Simulation summary

| Formula | Space group | Case | experiment | Method | Result |
|---|---|---|---|---|---|
| tungsten phosphide | #187 | -1.5% biaxial strain in the (0001) plane | - | PBE | lowest zone-centre optic mode frequency (negative when imaginary) 401.9 cm⁻¹ |
| Cd₂Ni₃Co₃C₂ | #47 | - | - | MACE-MPA-0 (machine-learned potential) | lowest zone-centre optic mode frequency (negative when imaginary) 73.16 cm⁻¹ |
| TlAu₂Y | #225 | at 1.5 GPa | - | r2SCAN | lowest zone-centre optic mode frequency (negative when imaginary) 70.36 cm⁻¹ |
| Ni₆Pt₇Co | #12 | - | - | EAM (force field) | lowest zone-centre optic mode frequency (negative when imaginary) 45.70 cm⁻¹ |
| WHf₂C₃ | #139 | - | - | PET-OMat-S (machine-learned potential) | lowest zone-centre optic mode frequency (negative when imaginary) 104.2 cm⁻¹ |
| ZnHgSTe | #156 | at 4.5 GPa | - | SevenNet-0 (machine-learned potential) | lowest zone-centre optic mode frequency (negative when imaginary) 22.92 cm⁻¹ |
| Pb2HfTiO6 | P4mm | - | - | PBEsol | lowest zone-centre optic mode frequency (negative when imaginary) -65.34 cm⁻¹; orientationally averaged electronic relative permittivity ε_r,∞ 6.777; zero-frequency electronic refractive index (directional average) 2.603 |
| LiCsClBr | #160 | - | - | PET-OMat-S+D3(BJ) (machine-learned potential) | lowest zone-centre optic mode frequency (negative when imaginary) 51.55 cm⁻¹ |
| Sc2InAlO6 | Cm | - | - | MACE-MPA-0 (machine-learned potential) | lowest zone-centre optic mode frequency (negative when imaginary) -106.2 cm⁻¹ |
| β-PbO2 | P42/mnm | - | - | r2SCAN | lowest zone-centre optic mode frequency (negative when imaginary) 43.70 cm⁻¹ |
| MgTaOs2C4 | P4mm | - | - | PET-OMAD-S (machine-learned potential) | lowest zone-centre optic mode frequency (negative when imaginary) -25.34 cm⁻¹ |
| GeSiO₄ | #82 | +0.75% biaxial strain in the (001) plane | - | PBE | lowest zone-centre optic mode frequency (negative when imaginary) 142.6 cm⁻¹; orientationally averaged electronic relative permittivity ε_r,∞ 2.462; zero-frequency electronic refractive index (directional average) 1.569; linear birefringence (e-ray index minus o-ray index) 0.010 |
| dhcp palladium | - | +1% biaxial strain in the (0001) plane | - | PBE | lowest zone-centre optic mode frequency (negative when imaginary) 54.11 cm⁻¹ |
| AlGaAs₂ | #156 | -2% biaxial strain in the (0001) plane | - | SevenNet-0+D3(BJ) (machine-learned potential) | lowest zone-centre optic mode frequency (negative when imaginary) 71.10 cm⁻¹ |
| B1 magnesium sulfide | - | -2% biaxial strain in the (001) plane | unstrained MgS (Fm-3m): refractive index 2.268 (at 589 nm, 298 K); unstrained MgS (rock-salt, Fm-3m): electronic permittivity 5.11 | LDA | lowest zone-centre optic mode frequency (negative when imaginary) 219.4 cm⁻¹; orientationally averaged electronic relative permittivity ε_r,∞ 5.512; zero-frequency electronic refractive index (directional average) 2.348; linear birefringence (e-ray index minus o-ray index) 0.019 |
| Co₃PtSi₄ | #6 | - | - | PET-OMat-S (machine-learned potential) | lowest zone-centre optic mode frequency (negative when imaginary) 111.6 cm⁻¹ |
| Al₂CuCo | #123 | - | - | PET-OMat-S (machine-learned potential) | lowest zone-centre optic mode frequency (negative when imaginary) 148.5 cm⁻¹ |
| ZrGa2-type Al₂Ti | - | +2% uniaxial strain along [010], other dimensions held | - | EAM (force field) | lowest zone-centre optic mode frequency (negative when imaginary) 188.1 cm⁻¹ |
| rock-salt silver fluoride | - | -2.4% uniaxial strain along [001] | - | LDA | lowest zone-centre optic mode frequency (negative when imaginary) 197.2 cm⁻¹ |
| ZnLu₂S₄ | #227 | - | - | MACE-MPA-0 (machine-learned potential) | lowest zone-centre optic mode frequency (negative when imaginary) 48.02 cm⁻¹ |
| Cu₃Co | #47 | - | - | MEAM (force field) | lowest zone-centre optic mode frequency (negative when imaginary) 115.6 cm⁻¹ |
| InGaN2 | R-3m | at 8 GPa | - | optB88-vdW | lowest zone-centre optic mode frequency (negative when imaginary) 135.1 cm⁻¹ |
| AlIn₄N₂As₃ | #160 | - | - | PET-OMAD-S (machine-learned potential) | lowest zone-centre optic mode frequency (negative when imaginary) 26.82 cm⁻¹ |
| SnAuNi₂ | #216 | - | - | WC | lowest zone-centre optic mode frequency (negative when imaginary) 137.3 cm⁻¹ |
| Pt2Ni3Ge2Si3 | P3m1 | - | - | PET-OMat-S (machine-learned potential) | lowest zone-centre optic mode frequency (negative when imaginary) 38.89 cm⁻¹ |
| NiAs-type PtSb | - | - | - | MACE-MPA-0 (machine-learned potential) | lowest zone-centre optic mode frequency (negative when imaginary) 49.31 cm⁻¹ |
| In₂LuLaO₆ | #155 | - | - | r2SCAN | lowest zone-centre optic mode frequency (negative when imaginary) -162.4 cm⁻¹ |
| Sn₂SSe | #166 | -0.5% biaxial strain in the (11-20) plane | - | PET-OMat-S (machine-learned potential) | lowest zone-centre optic mode frequency (negative when imaginary) -43.17 cm⁻¹ |
| B1 indium nitride | - | +0.75% biaxial strain in the (001) plane | - | PBEsol | lowest zone-centre optic mode frequency (negative when imaginary) 248.5 cm⁻¹ |
| InBi₈LiTe₁₄ | #10 | - | - | PET-OMat-S+D3(BJ) (machine-learned potential) | lowest zone-centre optic mode frequency (negative when imaginary) 20.06 cm⁻¹ |
| zirconium germanate | #115 | - | - | MACE-MPA-0 (machine-learned potential) | lowest zone-centre optic mode frequency (negative when imaginary) -68.99 cm⁻¹ |
| rutile SnO2 | P42/mnm | -3% uniaxial strain along [001], other dimensions held | - | PET-OMat-S (machine-learned potential) | lowest zone-centre optic mode frequency (negative when imaginary) -89.18 cm⁻¹ |